Calculated properties

compound	case	method	remark	barrier to jump into a neighbouring Ru vacancy [eV]
Sb substituting for Ru in amorphous Ru50Zr50	site-averaged	RPBE on r²SCAN geometries	not checked against measurements; a learned potential made the glass; sites were chosen for an easy hop of the host's atom	0.85
Li on Ru's site in amorphous Ru50Zr50	mean over sites	PBEsol on r²SCAN geometries	not checked against measurements; a learned potential made the glass; some hops end in hardly any well; sites were chosen for an easy hop of the host's atom	0.58